DFT results

Rb2CoTe3O12 in P-1, neutral O vacancy, O-rich | r2SCAN+U | energy of formation: 1.64 eV
V5Al2C3 (vanadium aluminum carbide) in R-3m, #166, (01-12) surface | r2SCAN meta-GGA | surface energy per unit area: 2.24 J/m²
Ba2Al9 in R-3c | r2SCAN meta-GGA | v_F (rms): 6.72 10⁵ m/s | plasma energy along the a direction: 2.95 eV | ω_p (E ∥ b): 2.95 eV | c-axis plasma frequency: 4.67 eV
GaTeCl in Pnnm, #58, (010) surface | r2SCAN+rVV10 | ionization energy: 6.78 eV